Computed values

When a Zr substitutional on Ta (site 3 of 4) in rhombohedral HfTa₂WC₄ (R3m, No. 160) (dopant: Zr, 25%) is calculated with DFT (r2SCAN), the density of electronic states g(E) within roughly 0.4 eV on either side of the Fermi level is 0.286 states/eV per atom.
We ran MACE-MPA-0+D3(BJ) (machine-learned potential) on cubic LiNbIrAl (F4̄3m, No. 216) and found that its bulk elastic modulus is 194 GPa.
We ran BEEF-vdW on ScZr4In (C2/m) and found that its density of electronic states g(E) within roughly 0.4 eV on either side of the Fermi level is 1.183 states/eV per atom.
When a (110) slab of tetragonal Pt₂Au (I4/mmm, No. 139) (5.9 Å thick) is calculated with DFT (r2SCAN), the density of electronic states g(E) within roughly 0.2 eV on either side of the Fermi level is 1.136 states/eV per atom.
When a Hg substitutional on Zn (site 3 of 6) in monoclinic Zn₆SeTe₅ (Cm, No. 8) (1 of 18 replaced) is calculated with SCAN+rVV10, the calculated largest energy gap near the Fermi level is 1.111 eV and the calculated highest occupied to lowest unoccupied eigenvalue gap is 1.111 eV.
We ran RPA@r²SCAN on cubic ordered FeSi₀.₇₅Ge₀.₂₅ (Im3̄m, No. 229) and found that its formation energy from the elements is -0.15 eV atom⁻¹.
We ran hybrid DFT (HSE06) on a (100) slab of orthorhombic Sr₂In₃ (Fdd2, No. 43) (5.6 Å thick) and found that its calculated energy band gap is 0.00 eV.
When Cu substituting for Au in hcp Au (P63/mmc) (1 in 36) is calculated with DFT-PBEsol (remark: doubtful), the substitution energy is -0.02 eV.
When a Nb substitutional on Ti in cubic Ti₃Si (Pm3̄n, No. 223) (1 of 24 replaced) is calculated with r²SCAN+SOC, the density of electronic states g(E) within roughly 0.4 eV on either side of the Fermi level is 1.322 states/eV per atom.
We ran DFT-PBEsol on a (112̄0) slab of hexagonal V₄AuAlC₂ (P6̄m2, No. 187) (5.8 Å thick) and found that its electron work function is 4.05 eV.
We ran DFT (LDA) on hexagonal MgLa₃Bi₅ (P6₃/mcm, No. 193) and found that its density of electronic states g(E) within roughly 0.4 eV on either side of the Fermi level is 0.561 states/eV per atom.
When the (110) surface of Mg2Sc2Pd (I4/mmm) (9.2 Å film) is calculated with DFT-PBEsol, the γ_surf is 1.09 J m-2.